Simulation summary

We ran HSE06 with spin-orbit coupling where it matters, at 300 K on ordered Ga0.5Al0.5Sb in P-4m2 and found that its conduction-band DOS effective mass from HSE06 is 0.24 m0.
We ran r²SCAN on La3Os in Pnma and found that its superconducting gap variation over the Fermi surface (r2SCAN) is 30 %, its clean-limit coherence length (r2SCAN) is 13 nm, its λL (clean limit, r2SCAN) is 192 nm, its r2SCAN product λ⟨ω²⟩ of EPC constant and mean square phonon frequency is 73 meV² and its r2SCAN logarithmically averaged phonon energy ħω_log is 5.0 meV.
We ran HSE06 on Ag3Te2S in Cmcm and found that its calculated band gap is 0.0 eV.
When pyr-FeF3 is calculated with r2SCAN+U, the r2SCAN+U BTE phonon MFP at 50% thermal conductivity accumulation at 300 K is 28.8 nm and the 4-phonon to total scattering rate ratio τ_4ph⁻¹/τ_tot⁻¹ for heat-carrying modes (phonon BTE, r2SCAN+U, 300 K) is 10.7 %.
We ran r²SCAN on ZrO2 in P-43m and found that its calculated band gap is 4.6 eV. As measured, ZrO2 (phase not stated) has a band gap of 5.8 eV (indirect).
When Mn3GaN in Pm-3m is calculated with r²SCAN, the magnetization allowing for noncollinear spins is 0.00 T and the stabilisation of the most favourable collinear or non-collinear magnetic structure with respect to FM is 181 meV per magnetic atom.
When BiAlTeO6 in P312 is calculated with r2SCAN's bands fitted to HSE06's (with spin-orbit coupling), the HSE06+SOC band gap of the bands used is 3.22 eV.
We ran r2SCAN+U on Na3TlFe2O6 in C2/m and found that its ρ is 5.75 g/cm^3 and its decomposition energy (negative if stable) is 38 meV/atom.
When Sr4GeI4 in C2/m is calculated with r2SCAN+rVV10, the ΔHf is -1.6 eV per atom.
When Cu2GeTe2Se in Imm2 is calculated with Ziman's formula (on r2SCAN's electron-phonon coupling, with PBEsol's spin-orbit correction), the r2SCAN phonon-limited temperature coefficient of resistivity α at 300 K with any correction for spin-orbit coupling is 0.351 % per K.
We ran r2SCAN+rVV10 on LaCu2In2 in C2/m and found that its bulk modulus is 78 GPa.
When CuHgSI in Pna2_1 is calculated with HSE06, the calculated band gap is 1.8 eV.